Simulation summary

Calculations on Ga$_{3}$PtY [I$\bar{4}$m2] with DFT-PBEsol yield a density of 9.224 g/cc, an average nearest-neighbor distance ⟨d$_{NN}$⟩ of 2.588 Å, an a of 4.047 Å, a lattice constant c of 10.84 Å and a mean distance d$_{avg}$ of the 16 nearest atoms from the Y site of 3.242 Å.

Calculations on GaScCu$_{2}$O$_{4}$ [P$\bar{3}$m1] with DFT-PBE yield a density of 5.192 g/cc, an average nearest-neighbor distance ⟨d$_{NN}$⟩ of 1.906 Å, an a of 3.134 Å, a lattice constant c of 11.50 Å and a mean distance d$_{avg}$ of the 6 nearest atoms from the Sc site of 2.099 Å.

Calculations on GaBSb$_{2}$ [R3m] with DFT-PBE yield a density of 5.619 g/cc, an average nearest-neighbor distance ⟨d$_{NN}$⟩ of 2.403 Å, an a of 4.051 Å, a lattice constant c of 20.22 Å and a mean distance d$_{avg}$ of the 4 nearest atoms from the Ga site of 2.598 Å.

With DFT-PBE, we obtain for SnGaScO$_{5}$ [P2/m] a density of 5.023 g/cc, an average nearest-neighbor distance ⟨d$_{NN}$⟩ of 1.968 Å, an a of 10.96 Å, a b of 3.213 Å, a lattice constant c of 11.92 Å and a conventional unit cell angle β of 98.96 deg.

Calculations on AlN (aluminium nitride) [Fm$\bar{3}$m] with DFT-PBE yield a density of 4.041 g/cc, an average nearest-neighbor distance ⟨d$_{NN}$⟩ of 2.035 Å, an a of 4.069 Å and a mean distance d$_{avg}$ of the 6 nearest atoms from the Al site of 2.035 Å. Experimentally, it has a = 4.04 Å (rocksalt). Experimentally, AlN (hexagonal, P63mc) has a density of 3.25 g/cm³ (293 K).

Calculations on ordered SnHf$_{0.5}$Ti$_{0.5}$O$_{3}$ [Amm2] with DFT-PBEsol yield a density of 6.991 g/cc, an average nearest-neighbor distance ⟨d$_{NN}$⟩ of 1.969 Å, an a of 7.823 Å, a b of 5.735 Å, a lattice constant c of 5.927 Å and a mean distance d$_{avg}$ of the 5 nearest atoms from the Sn site of 2.448 Å.

Calculations on PbSb [Fm$\bar{3}$m] with DFT-PBE yield a density of 8.415 g/cc, an average nearest-neighbor distance ⟨d$_{NN}$⟩ of 3.190 Å, an a of 6.380 Å and a mean distance d$_{avg}$ of the 6 nearest atoms from the Sb site of 3.190 Å.

With DFT-r2SCAN, we obtain for GaIn$_{5}$N$_{6}$ [P31m] a density of 6.805 g/cc, an average nearest-neighbor distance ⟨d$_{NN}$⟩ of 2.070 Å, an a of 6.038 Å, a lattice constant c of 5.626 Å and a mean distance d$_{avg}$ of the 4 nearest atoms from the Ga site of 1.968 Å.

Calculations on CoPd$_{4}$PtSi$_{3}$ [Pm] with DFT-PBEsol yield a density of 10.35 g/cc, an average nearest-neighbor distance ⟨d$_{NN}$⟩ of 2.417 Å, an a of 6.390 Å, a b of 3.394 Å, a lattice constant c of 6.456 Å and a conventional unit cell angle β of 119.0 deg.

Calculations on NbAlO$_{2}$Se$_{2}$ [Cmmm] with DFT-PBEsol yield a density of 5.627 g/cc, an average nearest-neighbor distance ⟨d$_{NN}$⟩ of 2.119 Å, an a of 6.154 Å, a b of 8.728 Å, a lattice constant c of 3.405 Å and a mean distance d$_{avg}$ of the 4 nearest atoms from the Nb site of 2.083 Å.

Calculations on NbSiC$_{2}$ [P3m1] with DFT-PBEsol yield a density of 4.978 g/cc, an average nearest-neighbor distance ⟨d$_{NN}$⟩ of 1.956 Å, an a of 3.188 Å, a lattice constant c of 16.49 Å and a mean distance d$_{avg}$ of the 4 nearest atoms from the Nb site of 2.066 Å.

Calculations on MoNbSSe$_{3}$ [P3m1] with PBE+D3(BJ) yield a density of 6.408 g/cc, an average nearest-neighbor distance ⟨d$_{NN}$⟩ of 2.520 Å, an a of 3.314 Å, a lattice constant c of 12.47 Å and a mean distance d$_{avg}$ of the 6 nearest atoms from the Nb site of 2.574 Å.